r²SCAN+rVV10 predicts that CdZn3Sb2Te3 (100) (space group P222_1) has an E_surf of 0.43 J/m2.
r²SCAN+rVV10 predicts that the (211) surface of AgZnPSe4 (space group I-4) has an E_surf of 0.43 J/m2.
r²SCAN+rVV10 gives GeSe2 (11-26) (space group R-3m) an E_surf of 0.22 J/m2.
DFT-r2SCAN gives columbite-type MgNb2O6 (011) (remark: perhaps lowered by a distortion) an E_surf of 1.11 J/m2.
r²SCAN+rVV10 predicts that NaGaGeSe4 (112) (space group I-4) has an E_surf of 0.50 J/m2.
DFT-r2SCAN predicts that NaZn9Ga2 (112) (space group I4_1/amd) has an E_surf of 0.79 J/m2.
DFT-r2SCAN gives Zn4Si10O23F2 (100) (space group P1) an E_surf of 0.97 J/m2.
DFT-r2SCAN gives the (100) surface of NH4WO3 (space group P-4m2) an E_surf of 0.79 J/m2.
DFT-r2SCAN predicts that the (10-12) surface of WP (space group P63/mmc) has an E_surf of 1.53 J/m2.
In experiments on SiC (hexagonal, P63mc), the mean surface energy is 3 J/m². DFT-r2SCAN gives SiC (310) (space group Pbca) an E_surf of 2.78 J/m2.
r²SCAN+rVV10 predicts that Mo2Tc (21-32) (space group P-3m1) has an E_surf of 3.34 J/m2.
DFT-r2SCAN gives the (20-21) surface of BaPd (space group P63/mmc) an E_surf of 0.65 J/m2.
DFT-r2SCAN predicts that Gd2Te2O7 (100) (space group Fd-3m) (remark: perhaps lowered by a distortion) has an E_surf of 0.19 J/m2.
DFT-r2SCAN gives Zr6RuSi2 (11-21) (space group P-62m) an E_surf of 1.77 J/m2.
r²SCAN+rVV10 predicts that Li2PbSiTe4 (211) (space group I-42m) has an E_surf of 0.39 J/m2.
DFT-r2SCAN gives Rh3Sn2Bi (11-22) (space group P6/mmm) an E_surf of 1.32 J/m2.
DFT-r2SCAN predicts that Fe3Al2Si3 (011) (space group P-1) (non-spin-polarized) has an E_surf of 2.11 J/m2.
r²SCAN+rVV10 predicts that the (0001) surface of K2BaMo2O8 (space group R-3m) has an E_surf of 0.43 J/m2.
DFT-r2SCAN predicts that CdBe3Se4 (230) (space group Pmn2_1) has an E_surf of 0.39 J/m2.
DFT-PBEsol gives Zr3B3N (010) (space group Cmcm) an E_surf of 1.76 J/m2.
r²SCAN+rVV10 predicts that Hf2Sb3 (110) (space group P4/nmm) has an E_surf of 0.79 J/m2.
DFT-r2SCAN gives Ru2SiS4 (100) (space group Fd-3m) an E_surf of 0.86 J/m2.
DFT-r2SCAN gives the (110) surface of Pt2HgCd (space group I4/mmm) an E_surf of 1.08 J/m2.
DFT-r2SCAN gives ZnCrTe2 (100) (space group I-42d) an E_surf of 0.36 J/m2.
r²SCAN+rVV10 gives the (102) surface of CsAu2Cd2 (space group I4/mmm) an E_surf of 0.56 J/m2.
DFT-r2SCAN predicts that La2TiNbO3N3 (01-12) (space group R3) has an E_surf of 1.49 J/m2.
r²SCAN+rVV10 gives the (11-1) surface of Cs2MgTiTe4 (space group C2/c) an E_surf of 0.26 J/m2.
DFT-r2SCAN predicts that Au2SnS2 (11-1) (space group P2_1/c) has an E_surf of 0.18 J/m2.
DFT-r2SCAN predicts that the (11-20) surface of GaSnAsO6 (space group P312) has an E_surf of 1.33 J/m2.
DFT-r2SCAN predicts that β-Ge3N4 (21-30) has an E_surf of 2.02 J/m2.
DFT-r2SCAN predicts that LaSiTe3 (0001) (space group R-3) has an E_surf of 0.03 J/m2.
DFT (LDA) predicts that YGe3 (010) (space group Cmcm) has an E_surf of 1.17 J/m2.